Within v2-sregTM, IrLiMnO6 (No. 162) is found to have a spin polarisation near the Fermi level of 40.18 % and a largest spin moment on one atom of 2.343 μB.
Within r2SCAN+rVV10, AuCuNi8Sn2 (No. 156) is found to have an energy of formation of 0.02 eV per atom.
Within PET-OMat-S (machine-learned potential), ordered SnSSe0.5Te0.5 (No. 11) (remark: doubtful: it relaxed to a cell whose proportions differ from the given one's by over 8%) is found to have an energy of formation of -0.29 eV per atom.
Within DFT (PBEsol), scheelite strontium tungstate (No. 88) (+3% uniaxial strain along [110], other dimensions held) is found to have an energy relative to the unstrained cell of 4.460 meV/atom and a uniaxial stress, positive in tension of 3.396 GPa.